With DFT-HSE06, we obtain for cubic La5Nd3O12 (No. 199) a formation energy per atom of -3.51 eV/atom.

Calculations on tetragonal TaGa2Si (No. 139) with DFT-r2SCAN yield a formation energy per atom of -0.02 eV/atom.

With r2SCANh, we obtain for Y8PdIn7O24 (P-1) a formation energy per atom of -2.74 eV/atom.

With r2SCAN+U, we obtain for Bi3CuO6 (P2/m) a formation energy per atom of -1.14 eV/atom.